Calculated properties

* pristine Mo(110), reaction [C6H5N]H* + Ru(EtCp)2 → [C6H5N]Ru(EtCp)* + EtCpH (Ru(EtCp)2 = bis(ethylcyclopentadienyl)ruthenium) at a full inhibitor layer of aniline (bound by aniline → C6H6N* + ½ H2; 2.6 per nm²), supercell area of 1.54 nm²: optB88-vdW//r²SCAN+rVV10 (remark: not checked against measurements) transition-state energy (relative to the separated reactants) 2.43 eV, activation barrier (from the adsorbed state) 3.32 eV, reaction energy (from the separated reactants to the adsorbed products) 2.21 eV, reaction energy (from the separated reactants to the separated products) 1.65 eV
* pristine Pt(111), reaction Hf(NMe2)4 → Hf(NMe2)3* + NMe2* (Hf(NMe2)4 = tetrakis(dimethylamido)hafnium) at a full inhibitor layer of 3-hexyne (bound by hexyne → C6H9* + ½ H2; 3.0 per nm²), less one molecule per cell,, supercell area of 1.67 nm²: r²SCAN+rVV10 (remark: not checked against measurements; an unconfirmed saddle) transition-state energy (relative to the separated reactants) 0.52 eV, activation barrier (from the adsorbed state) 1.66 eV, shift of the transition-state energy by the inhibitor (inhibited less uninhibited surface, each at its best site) 3.90 eV